[r²SCAN] orthorhombic LaAlGe₂ in Cmcm, no. 63: number of electrons in occupied 5d states per La atom = 2.0, occupied La 5d band center relative to the Fermi level = -2.84 eV, number of electrons in occupied 4f states per La atom = 0.2, occupied La 4f band center relative to the Fermi level = -1.54 eV, number of electrons in occupied 3p states per Al atom = 2.0, occupied Al 3p band center relative to the Fermi level = -4.65 eV
[r²SCAN] tetragonal SrPbZn₂F₈ in I-4, no. 82: number of electrons in occupied 2p states per F atom = 5.7, F 2p-band center vs. VBM (occupied states) = -2.69 eV
[r²SCAN] double perovskite Sr₂MgReO₆: number of electrons in occupied 5d states per Re atom = 4.1, occupied Re 5d band center relative to the Fermi level = -6.50 eV, number of electrons in occupied 2p states per O atom = 5.1, occupied O 2p band center relative to the Fermi level = -4.66 eV
[r²SCAN] monoclinic PtAu₂Zn₃ in C2/c, no. 15: number of electrons in occupied 5d states per Pt atom = 9.4, occupied Pt 5d band center relative to the Fermi level = -3.15 eV, number of electrons in occupied 5d states per Au atom = 9.8, occupied Au 5d band center relative to the Fermi level = -4.95 eV, number of electrons in occupied 3d states per Zn atom = 10, occupied Zn 3d band center relative to the Fermi level = -7.58 eV
[r²SCAN] Sr2NiZn3Ge4 in P-4m2: number of electrons in occupied 4p states per Ge atom = 3.6, occupied Ge 4p band center relative to the Fermi level = -2.88 eV
[r2SCAN+U] monoclinic CuMgGe₂O₆ in C2/c, no. 15: number of electrons in occupied 2p states per O atom = 5.1, O 2p-band center vs. VBM (occupied states) = -3.34 eV
[r²SCAN] orthorhombic La₄AuGe in Pnma, no. 62: number of electrons in occupied 5d states per La atom = 2.2, occupied La 5d band center relative to the Fermi level = -1.47 eV, number of electrons in occupied 4f states per La atom = 0.1, occupied La 4f band center relative to the Fermi level = -1.23 eV, number of electrons in occupied 5d states per Au atom = 9.4, occupied Au 5d band center relative to the Fermi level = -4.91 eV
[r²SCAN] tetragonal YTi₂Ir₃ in P4/mmm, no. 123: number of electrons in occupied 4d states per Y atom = 2.2, occupied Y 4d band center relative to the Fermi level = -2.40 eV, number of electrons in occupied 3d states per Ti atom = 2.8, occupied Ti 3d band center relative to the Fermi level = -3.36 eV, number of electrons in occupied 5d states per Ir atom = 8.0, occupied Ir 5d band center relative to the Fermi level = -3.52 eV
[r2SCAN+rVV10] orthorhombic K₆H₄S in Cmcm, no. 63: number of electrons in occupied 3p states per K atom = 6.0, K 3p-band center vs. VBM (occupied states) = -13.76 eV, number of electrons in occupied 1s states per H atom = 1.6, H 1s-band center vs. VBM (occupied states) = -1.32 eV, number of electrons in occupied 3p states per S atom = 5.4, S 3p-band center vs. VBM (occupied states) = -0.65 eV
[r²SCAN] orthorhombic Pd₄AgAu in Cmmm, no. 65: number of electrons in occupied 4d states per Pd atom = 9.4, occupied Pd 4d band center relative to the Fermi level = -2.16 eV, number of electrons in occupied 4d states per Ag atom = 9.8, occupied Ag 4d band center relative to the Fermi level = -4.16 eV, number of electrons in occupied 5d states per Au atom = 9.7, occupied Au 5d band center relative to the Fermi level = -3.95 eV
[r²SCAN] hexagonal InTa₇O₁₉ in P-6c2, no. 188: number of electrons in occupied 2p states per O atom = 4.9, O 2p-band center vs. VBM (occupied states) = -2.46 eV
[r²SCAN] tetragonal VW₅Mo₄ in P4/mmm, no. 123: number of electrons in occupied 3d states per V atom = 3.9, occupied V 3d band center relative to the Fermi level = -1.90 eV, number of electrons in occupied 5d states per W atom = 4.9, occupied W 5d band center relative to the Fermi level = -2.93 eV, number of electrons in occupied 4d states per Mo atom = 5.2, occupied Mo 4d band center relative to the Fermi level = -3.04 eV